DFT results

compound & space group & system & method & result \\
\hline
ordered InP0.125As0.875 & Pm & - & TPSS & computed highest occupied to lowest unoccupied eigenvalue gap 0.000 eV \\
Ru3Pt4NiAl4 & Cm & - & LDA & mean density of states in a window of roughly ±0.4 eV centred on EF 0.749 states/eV per atom \\
Ag2SiSe3 & Cmc21 & (010) surface, 10.8 Å film & PET-OMAD-S (machine-learned potential) & surface energy σ 0.18 J/m^2 \\
L12 VPd3 & - & point defect Fe(V), site fraction 1/8 & PBEsol+DMFT & largest persistent d-electron local moment in the paramagnet 2.873 μ_B; largest instantaneous d-shell magnetic moment 2.958 μ_B \\